Simulation summary

Formula & Symmetry & Case & Method & Remark & net μ_spin per cell [μB] & Maximum atom-resolved spin moment [μB] \\
\hline
AlBN2 & Pmc21 & neutral N vacancy (next to 2 Al and 2 B), 64-atom cell & DFT-r2SCAN & - & 1 & 0.072 \\
3C-GeC & - & nitrogen substitutional on carbon, substitution level 1/16 & DFT-r2SCAN & doubtful & 0.025 & 0.000 \\
orthorhombic ordered In₀.₆Al₀.₄P & Imm2 & neutral phosphorus vacancy (site 1 of 3), simulation box of 30 atoms & DFT-PBEsol & doubtful: the moment doesn't fit the electron count, so bands are partly filled on this k-mesh & 0.885 & 0.079 \\
orthorhombic CsFeS₂ & Imm2 & nitrogen substitutional on sulfur (6-fold site), substitution level 1/16 & vdW-DF-C09 & - & 1 & 2.982 \\